DFT results

HSE06 hybrid DFT run on hexagonal lanthanum oxide in P-3m1, nitrogen-on-oxygen substitution complexed with a nitrogen-on-oxygen substitution (N_O–N_O), charge +1, spin 1/2, on the O site with 6 La at a mean 2.73 Å and the O site with 4 La at a mean 2.39 Å, about Cs symmetry, nucleus: La with 2 N at 2.34 to 2.70 Å and 5 O at 2.35 to 3.01 Å, 2.7 Å from the atom with the most spin, mean of 2 alike (remark: this charge is never the stable one; the isotropic part lacks core polarization) finished: ¹³⁹La A-tensor principal component (smallest in magnitude) = -6.34 MHz, middle eigenvalue of the ¹³⁹La hyperfine interaction tensor (ordered by absolute value) = 6.84 MHz, largest-magnitude principal value of the ¹³⁹La hyperfine tensor = -8.26 MHz